Task: estimate the PBEsol+DMFT result for a sheet of rhombohedral titanium diselenide (TiSe2) [R-3m] (1-layer slab).
Answer: long-time d-shell moment in the paramagnet (maximum over sites) 0.066 μB, maximum short-time (τ = 0) d-shell moment 1.462 μB and quasiparticle mass renormalisation 1.107

Task: estimate the rev-vdW-DF2 result for trigonal Ga3Hf3NiRh2 [P31m].
Answer: DOS near EF (about ±0.4 eV) 0.493 states/eV per atom